DFT results

According to HSE06 hybrid DFT, the Al$_{\mathrm{La}}$–V$_{\mathrm{O}}$ pair in hexagonal lanthanum oxide (in its lowest form at each charge) (remark: the supercell may bias an open shell's anisotropy; it may have changed its form; not checked against measurements) has a Fermi level above E$_{V}$ at which the stable charge state changes between +2 and +1, with +2% biaxial strain in the (001) plane of 3.717 eV.
At the HSE06 hybrid DFT level, the C$_{\mathrm{O}}$–C$_{\mathrm{O}}$ pair in β-gallium oxide (space group No. 12) (in its lowest form at each charge) (remark: the supercell may bias an open shell's anisotropy; its two charges lie on unlike sites or axes; a charge isn't stable at this strain; not checked against measurements) shows a Fermi level above E$_{V}$ at which the stable charge state changes between +1 and -1, with +2% biaxial strain in the (001) plane of 2.636 eV.
At the HSE06 hybrid DFT level, the Al$_{\mathrm{Hf}}$–N$_{\mathrm{O}}$ pair in ordered Hf$_{0.5}$Zr$_{0.5}$O$_{2}$ (space group No. 7) (an ordered alloy, in its lowest form at each charge) (remark: the pair may not be bound; the supercell may bias an open shell's anisotropy; its two charges lie on unlike sites or axes; it may have changed its form; not checked against measurements) shows a Fermi level above E$_{V}$ at which the stable charge state changes between +1 and -2, with +2% biaxial strain in the (001) plane of 2.477 eV.
At the HSE06 hybrid DFT level, the F$_{\mathrm{O}}$–V$_{\mathrm{O}}$ pair in theta-alumina (in its lowest form at each charge) (remark: the supercell may bias an open shell's anisotropy; a charge isn't stable at this strain; not checked against measurements) shows a Fermi level above E$_{V}$ at which the stable charge state changes between +1 and 0, with +2% biaxial strain in the (001) plane of 5.773 eV.
At the HSE06 hybrid DFT level, the O$_{\mathrm{i}}$–O$_{\mathrm{i}}$ pair in alpha-quartz silica (in its lowest form at each charge) (remark: the supercell may bias an open shell's anisotropy; depends on the cell's size; it may have changed its form; not checked against measurements) shows a Fermi level above E$_{V}$ at which the stable charge state changes between 0 and -1, with +2% biaxial strain in the (001) plane of 4.176 eV.